Simulation summary

According to r²SCAN+rVV10, an N atom (in C6H19AlN3; bonded to 2 C and Al, and to Hf of the surface) of reacted Al(NMe2)3 (turned into C6H19AlN3 (with H from the slab, on Hf and O)) on am-HfO₂ with a surface OH concentration of 6.7 per nm² (θ = 0.84 nm⁻²) (remark: one small patch, and a learned potential made the glass; other products may be lower) has a N-C bond length (min) of 1.46 Å, a d_max(N–C) of 1.47 Å, an interatomic distance between bonded N and Al atoms of 1.88 Å, a N–Hf bond length to the surface of 2.52 Å and a height above the topmost non-hydrogen atom of the adsorbate-free surface of 0.9 Å. According to r²SCAN+rVV10, an N atom (bonded to 2 C and Al; one of 2 alike) of intact adsorbed Al(NMe2)3 on Si(100)-(2×1) with one OH and one H coadsorbed on each dimer in a non-alternating arrangement along the row (θ = 0.85 nm⁻²) (remark: the surface is metastable, as it has a lower form; at best metastable, as a reacted form is lower) has a N-C bond length (min) of 1.44 Å, a d_max(N–C) of 1.45 Å, an interatomic distance between bonded N and Al atoms of 1.80 Å and a height above the topmost non-hydrogen atom of the adsorbate-free surface of 2.1 Å.